| Crystal | System | Method | Remark | Thermodynamically stable charge state across the entire band gap of Si [e] |
|---|---|---|---|---|
| C on Si's site near the interface of SiO2 on Si(001) | depth in Si = 3.8 Å, relative to interface 1 | HSE06 | one site in one model; shallow levels aren't counted | 0.00 |